Within rev-vdW-DF2, Ti2CoH2 in I4/mmm is found to have a density of states within about 0.2 eV of the Fermi level of 0.658 states/eV per atom, a spin polarisation near the Fermi level of 28.03 % and a largest spin moment on one atom of 0.703 μB. Within r²SCAN, hexagonal BaCdOSe in P6₃mc is found to have a static dielectric constant of 11.1.